DFT results

crystal; system; theory; remark; ΔEB(Li 1s) relative to Li_Ga (q = -2) [eV]
GaN; cadmium substituting for gallium adjacent to a lithium interstitial defect, charge 0, atom: Li with 3 N at 1.95 to 1.97 Å, 5 Ga at 2.35 to 2.39 Å and 1 Cd at 2.40 Å, part of the defect; HSE06 ΔSCF on r²SCAN geometries; such values missed their lab check, which had only other elements; 3.46